Task: estimate the RPA@PBEsol result for trigonal Na2LiFeH6 in P-3m1, #164 (remark: doubtful: it includes the strain energy of another functional's geometry).
Answer: formation energy -0.19 eV per atom

Q: What does optPBE-vdW give for monoclinic ordered In0.625Ga0.375Bi in C2/m, #12 (remark: doubtful: it includes the strain energy of another functional's geometry)?
A: The formation energy is 0.10 eV per atom.

Q: What does PBEsol give for monoclinic TiPtS3Se in Pm, #6 (remark: doubtful: it includes the strain energy of another functional's geometry)?
A: The formation energy is -0.83 eV per atom.

Q: What does HSE06 give for tetragonal WPd3 in P4/mmm, #123 (remark: doubtful: it includes the strain energy of another functional's geometry)?
A: The formation energy is -0.08 eV per atom.

Q: What does PET-OMat-S (machine-learned potential) give for orthorhombic Fe5Zn2Si in Cmmm, #65 (remark: not the ground state)?
A: The formation energy is -0.12 eV per atom.

Task: estimate the LDA result for In2Al5As4Bi3 in R3m (remark: doubtful: it includes the strain energy of another functional's geometry).
Answer: formation energy -0.15 eV per atom

Q: What does r2SCAN give for monoclinic ordered Rh3Al2.5Ga1.5 in Pm, #6?
A: The formation energy is -0.86 eV per atom.

Q: What does HSE06 give for monoclinic BaAs3 in P21/c, #14 (remark: doubtful: it includes the strain energy of another functional's geometry)?
A: The formation energy is -0.73 eV per atom.

Task: estimate the PET-OMat-S (machine-learned potential) result for PbMoSe4 in P-1 (remark: doubtful: it relaxed to a cell whose proportions differ from the given one's by over 8%).
Answer: formation energy -0.34 eV per atom

Task: estimate the PBEsol result for monoclinic LaCu2BiS4 in P2/m, #10.
Answer: formation energy -0.73 eV per atom

Task: estimate the r2SCAN result for rhombohedral SrRhCl6 in R-3m, #166 (remark: doubtful: it includes the strain energy of another functional's geometry).
Answer: formation energy -1.39 eV per atom

Q: What does HSE06 give for tetragonal Ni9GeSb2 in P4/mmm, #123?
A: The formation energy is -0.18 eV per atom.

Q: What does PBEsol give for tetragonal BaAg2AlSe4 in I-42m, #121?
A: The formation energy is -0.83 eV per atom.

Task: estimate the optB86b-vdW result for monoclinic YIn4 in P21/m, #11 (remark: doubtful: it includes the strain energy of another functional's geometry).
Answer: formation energy -0.31 eV per atom

Q: What does PBEsol give for orthorhombic Li3ReO4 in Imm2, #44?
A: The formation energy is -1.68 eV per atom.

Task: estimate the HSE06 result for Mo5Cu in C2/m.
Answer: formation energy 0.39 eV per atom